Compound	Method	Remark	Result
amorphous 57.3ZrO₂·38.5SiO₂·4.2La₂O₃	r²SCAN+rVV10	a learned potential made the glass	harmonic heat capacity (100 K) 0.195 J/(g K); harmonic heat capacity (150 K) 0.302 J/(g K); harmonic heat capacity (200 K) 0.387 J/(g K); harmonic heat capacity (250 K) 0.452 J/(g K); harmonic heat capacity (300 K) 0.502 J/(g K); harmonic heat capacity (400 K) 0.571 J/(g K)
amorphous 53.2In₂O₃·27Ga₂O₃·19.8GeO₂	r²SCAN+rVV10	a learned potential made the glass	harmonic heat capacity (100 K) 0.178 J/(g K); harmonic heat capacity (150 K) 0.259 J/(g K); harmonic heat capacity (200 K) 0.322 J/(g K); harmonic heat capacity (250 K) 0.368 J/(g K); harmonic heat capacity (300 K) 0.402 J/(g K); harmonic heat capacity (400 K) 0.446 J/(g K)
a-As₇Se₆₀S₃₃	r²SCAN+rVV10	a learned potential made the glass	harmonic heat capacity (100 K) 0.257 J/(g K); harmonic heat capacity (150 K) 0.309 J/(g K); harmonic heat capacity (200 K) 0.339 J/(g K); harmonic heat capacity (250 K) 0.356 J/(g K); harmonic heat capacity (300 K) 0.366 J/(g K); harmonic heat capacity (400 K) 0.378 J/(g K)
a-Sb₂₅Se₇₅	r²SCAN+rVV10	a learned potential made the glass	harmonic heat capacity (100 K) 0.211 J/(g K); harmonic heat capacity (150 K) 0.242 J/(g K); harmonic heat capacity (200 K) 0.257 J/(g K); harmonic heat capacity (250 K) 0.264 J/(g K); harmonic heat capacity (300 K) 0.268 J/(g K); harmonic heat capacity (400 K) 0.272 J/(g K)
amorphous W79B21	r2SCAN	a learned potential made the glass	harmonic heat capacity (100 K) 0.0971 J/(g K); harmonic heat capacity (150 K) 0.120 J/(g K); harmonic heat capacity (200 K) 0.134 J/(g K); harmonic heat capacity (250 K) 0.143 J/(g K); harmonic heat capacity (300 K) 0.149 J/(g K); harmonic heat capacity (400 K) 0.156 J/(g K)
amorphous Hf62Ta22Si16 oxide	r²SCAN+rVV10	a learned potential made the glass	harmonic heat capacity (500 K) 0.358 J/(g K); harmonic heat capacity (600 K) 0.372 J/(g K)
amorphous Ta59Sc23Ti13La5 oxide	r²SCAN+rVV10	a learned potential made the glass	harmonic heat capacity (500 K) 0.422 J/(g K); harmonic heat capacity (600 K) 0.437 J/(g K)
a-Ge₂₁Sb₁₀Te₉Se₆₀	r²SCAN+rVV10	a learned potential made the glass	harmonic heat capacity (500 K) 0.284 J/(g K); harmonic heat capacity (600 K) 0.285 J/(g K)
a-As₂₃S₇₇	r²SCAN+rVV10	a learned potential made the glass	harmonic heat capacity (500 K) 0.569 J/(g K); harmonic heat capacity (600 K) 0.576 J/(g K)
amorphous 33.3Y₂O₃·66.7ZrO₂	r²SCAN+rVV10	a learned potential made the glass	harmonic heat capacity (500 K) 0.527 J/(g K); harmonic heat capacity (600 K) 0.542 J/(g K)
amorphous La59Si36Al5 oxynitride with 21% N	r²SCAN+rVV10	a learned potential made the glass	harmonic heat capacity (500 K) 0.468 J/(g K); harmonic heat capacity (600 K) 0.487 J/(g K)
amorphous 42.5Al₂O₃·33.3SiO₂·12.5Y₂O₃·11.7La₂O₃	r²SCAN+rVV10	a learned potential made the glass	harmonic heat capacity (100 K) 0.208 J/(g K); harmonic heat capacity (150 K) 0.327 J/(g K); harmonic heat capacity (200 K) 0.426 J/(g K); harmonic heat capacity (250 K) 0.504 J/(g K); harmonic heat capacity (300 K) 0.566 J/(g K); harmonic heat capacity (400 K) 0.652 J/(g K)